Simulation summary

formula	system	functional	remark	result
the reaction SiH3I* → SiH3* + I* on Si-terminated MnP-type RhSi(011) (axes b < a < c)	-	RPBE//rev-vdW-DF2	no saddle was found on the path	top of the proposed energy profile, with the gas-phase reactant as the zero of energy 0.19 eV
*SiH3CH3 → *SiH2CH3 + *H over Ru(0001)	-	optB88-vdW//rev-vdW-DF2	the same calculation in rev-vdW-DF2 missed its lab check; it probably has a faster way to split; no saddle was found on the path; a reactant or product has no intact minimum	top of the proposed energy profile, with the gas-phase reactant as the zero of energy -2.19 eV
*SiH2I2 → *SiH2I + *I over Mo(110)	-	RPBE//rev-vdW-DF2	it probably has a faster way to split; no saddle, as the path falls straight to the products; a reactant or product has no intact minimum; further bonds break past the saddle	top of the proposed energy profile, with the gas-phase reactant as the zero of energy -2.66 eV
reaction AlCpI2* → AlCpI* + I* on Al/Co-terminated CoAl(110)	-	RPBE//rev-vdW-DF2	close to its periodic image, so may depend on the cell's size; the barrier may be far too high, as the path may not begin at the reactant's lowest pose; no saddle was found on the path	top of the proposed energy profile, with the gas-phase reactant as the zero of energy -1.27 eV
the reaction SiH3F* → SiH2F* + H* on Rh(111)	-	rev-vdW-DF2	this method missed its lab check; it probably has a faster way to split; no saddle was found on the path; a reactant or product has no intact minimum; further bonds break past the saddle	top of the proposed energy profile, with the gas-phase reactant as the zero of energy -0.13 eV
reaction Ir(MeCp)(cod)* → Ir(cyclo[CCH2CH2CHCHCH2CH2CH])(MeCp)* + H* on Ir(111)	cod: 1,5-cyclooctadiene	RPBE//rev-vdW-DF2	no saddle was found on the path	top of the proposed energy profile, with the gas-phase reactant as the zero of energy 2.01 eV
reaction Al(CH3CH(CH2)CH3)3* → Al(CH3CH(CH2)CH3)2* + CH3CH(CH2)CH3* on Al-terminated θ-CuAl2(001) precovered with 2.7 CH3CH(CH2)CH3 per nm²	in-plane cell area 1.83 nm²	RPBE//rev-vdW-DF2	the layer rearranges into a higher form than its reference, and a lower one may exist; the search may have missed a lower arrangement of the layer; no saddle, as the path falls straight to the products	top of the proposed energy profile, with the gas-phase reactant as the zero of energy 2.40 eV
HCl_ads → Cl_ads + H_ads on HfN(100), Hf/N-terminated	-	rev-vdW-DF2	this method missed its lab check; probably too high; no saddle, as the path falls straight to the products; a reactant or product has no intact minimum	top of the proposed energy profile, with the gas-phase reactant as the zero of energy -0.43 eV
reaction Al(CH3CH(CH2)CH3)2(Cp)* → Al(CH3CH(CH2)CH3)2* + (Cp)* on Al-terminated γ-TiAl(110)	-	RPBE//rev-vdW-DF2	no saddle was found on the path; the top lies below the separated reactants or products	top of the proposed energy profile, with the gas-phase reactant as the zero of energy 0.82 eV
dissociation of SiH2I2* into SiH2I* and I* on the Si-terminated C54 TiSi2(111) surface precovered with 17.6 Ti atoms/nm²	in-plane cell area 1.36 nm²	r2SCAN+rVV10//rev-vdW-DF2	the same calculation in rev-vdW-DF2 missed its lab check on clean surfaces' barriers; no saddle, as the path falls straight to the products; a reactant or product has no intact minimum; further bonds break past the saddle	top of the proposed energy profile, with the gas-phase reactant as the zero of energy -5.54 eV
O2* → 2 O* on Si-terminated PtSi(011) (b < a < c setting)	-	RPBE//rev-vdW-DF2	it probably has a faster way to split; no saddle, as the path falls straight to the products; a reactant or product has no intact minimum	top of the proposed energy profile, with the gas-phase reactant as the zero of energy -2.18 eV
AlH(CH3)F* dissociation to Al(CH3)F* + H* on the IrAl(110) surface exposing both Al and Ir	-	r2SCAN+rVV10//rev-vdW-DF2	the same calculation in rev-vdW-DF2 missed its lab check; no saddle was found on the path	top of the proposed energy profile, with the gas-phase reactant as the zero of energy -3.37 eV
dissociation step *Zn(C2H5)2 → *Zn(C2H5) + *C2H5 on the (0001) facet of Co	-	RPBE//rev-vdW-DF2	it probably has a faster way to split; no saddle, as the path falls straight to the products; a reactant or product has no intact minimum	top of the proposed energy profile, with the gas-phase reactant as the zero of energy 0.12 eV
the reaction Al(C2H5)3* → Al(C2H5)2* + C2H5* on Al-terminated RuAl(100) precovered with 22.3 Ru per nm²	1.07 nm² cell	rev-vdW-DF2	this method missed its lab check on clean surfaces' barriers; the program warned about an electronic state; the layer is metastable; no saddle, as the path falls straight to the products; a reactant or product has no intact minimum; further bonds break past the saddle	top of the proposed energy profile, with the gas-phase reactant as the zero of energy -4.32 eV
Al(C2H5)2I* dissociation to Al(C2H5)2* + I* on the Al3Sc(111) surface exposing both Al and Sc	-	RPBE//rev-vdW-DF2	no saddle, as the path falls straight to the products	top of the proposed energy profile, with the gas-phase reactant as the zero of energy -0.65 eV
reaction Br2* → 2 Br* on Mo/Si-terminated tetragonal MoSi2(110)	-	r2SCAN+rVV10//rev-vdW-DF2	the same calculation in rev-vdW-DF2 missed its lab check; no saddle, as the path falls straight to the products; a reactant or product has no intact minimum	top of the proposed energy profile, with the gas-phase reactant as the zero of energy -3.57 eV
the reaction Al(C2H5)3* → Al(C2H5)2* + C2H5* on Al/Ni-terminated NiAl(110) precovered with 22.4 Ni per nm²	0.94 nm² cell	optB88-vdW//rev-vdW-DF2	the same calculation in rev-vdW-DF2 missed its lab check on clean surfaces' barriers; the surface itself rearranges; the program warned about an electronic state; the layer rearranges into a lower form than its reference; no saddle was found on the path; a reactant or product has no intact minimum; further bonds break past the saddle	top of the proposed energy profile, with the gas-phase reactant as the zero of energy -2.89 eV; highest energy along the proposed pathway minus the clean-surface value, both relative to the gas phase -1.91 eV
*SiH2Cl2 → *SiHCl2 + *H over Ni(111)	-	RPBE//rev-vdW-DF2	it probably has a faster way to split; no saddle, as the path falls straight to the products; a reactant or product has no intact minimum	top of the proposed energy profile, with the gas-phase reactant as the zero of energy -0.30 eV
SiHCl3* dissociation to SiCl3* + H* on the CoSi2(110) surface exposing both Co and Si	-	RPBE//rev-vdW-DF2	it probably has a faster way to split; no saddle was found on the path; the top lies below the separated reactants or products	top of the proposed energy profile, with the gas-phase reactant as the zero of energy 0.13 eV
the reaction Al(C2H5)3* → Al(C2H5)2* + C2H5* on Al-terminated Al3Ti(110)	-	rev-vdW-DF2	this method missed its lab check; it probably has a faster way to split; no saddle, as the path falls straight to the products; a reactant or product has no intact minimum; further bonds break past the saddle	top of the proposed energy profile, with the gas-phase reactant as the zero of energy -1.11 eV
reaction AlH2(Me-amd)* → AlH(Me-amd)* + H* on Cu(111)	Me-amd: N,N'-dimethylacetamidinate	r2SCAN+rVV10//rev-vdW-DF2	the same calculation in rev-vdW-DF2 missed its lab check; no saddle, as the path falls straight to the products; a reactant or product has no intact minimum	top of the proposed energy profile, with the gas-phase reactant as the zero of energy -2.08 eV
dissociation step *Al(CH3)2F → *Al(CH3)F + *CH3 on the (110) facet of W	-	rev-vdW-DF2	this method missed its lab check; no saddle, as the path falls straight to the products; the top lies below the separated reactants or products	top of the proposed energy profile, with the gas-phase reactant as the zero of energy -2.00 eV
the reaction SiClI3* → SiI3* + Cl* on Si-terminated TiSi(210) (axes b < c < a)	-	rev-vdW-DF2	this method missed its lab check; an earlier saddle may be higher; it probably has a faster way to split; no saddle was found on the path	top of the proposed energy profile, with the gas-phase reactant as the zero of energy -2.33 eV
HBr_ads → Br_ads + H_ads on TiN(100), N/Ti-terminated	-	RPBE//rev-vdW-DF2	no saddle was found on the path; a reactant or product has no intact minimum	top of the proposed energy profile, with the gas-phase reactant as the zero of energy 0.09 eV